{"formula": "amorphous InGaZnO4 (cooled at 270 K/ps)", "case": "Zn atom (neighbours O at 1.90, 2.03 and 2.09 Å; H at 1.60 Å; nearest metal Zn at 2.60 Å; 1.6 Å from the defect) at an O vacancy holding one H (charge -1; as H on metal; the missing O was bonded to 1 In, 1 Ga and 2 Zn; nearest metals Zn at 1.8 Å, In at 2.0 Å, Ga at 2.2 Å, Zn at 2.3 Å and In at 3.4 Å)", "xc": "LAK ΔSCF on r2SCAN geometries", "remark": "not checked against measurements; a learned potential made the glass; it may ionize in a larger cell; metals trap two of the electrons, and in HSE06 such forms are almost never as stable as charge +1; includes a lasting rearrangement of the glass; without the cell's charged background, about 0.2 eV higher per unit of positive charge", "Zn 2p BE shift vs. mean Zn BE of the defect-free film [eV]": 0.00}